Lu-doped Pbcn HfO2 (6.25 cat.% Lu) with compensating O vacancies on 1.56% of O sites, εxx = εyy = -2% referred to the polar phase's (001) plane, this phase's own lowest-energy orientation, one SQS realization, Hf30Lu2O63 by r2SCAN+rVV10 → effective number of nearest neighbors of Lu 5.4, mean bond length around Lu 2.180 Å, effective number of nearest neighbors of Hf 5.7, mean bond length around Hf 2.073 Å, effective number of nearest neighbors of O 2.9, mean bond length around O 2.078 Å
perovskite polymorph of LaLuO3, (110) thin film at a biaxial misfit strain of +2%, Pnma symmetry by r2SCAN+rVV10 (remark: not checked against measurements) → effective number of neighbours coordinating lutetium 6, maximum lutetium offset with respect to its site in the ideal structure 0.00 Å, maximum oxygen offset with respect to its site in the ideal structure 0.72 Å